Computed values

SevenNet-0 (machine-learned potential) predicts that vanadium at the Mo position (next to 8 W) in orthorhombic Mo4 Ta1 W3 (#47) (1 out of 16) has a substitutional energy of -0.22 eV.
BLYP predicts that the (100) surface of Ca3Mg2In2 (Immm) (9.3 Å film) has a near-Fermi-level density of states (DOS, window half-width ≈ 0.2 eV) of 0.699 states/eV per atom.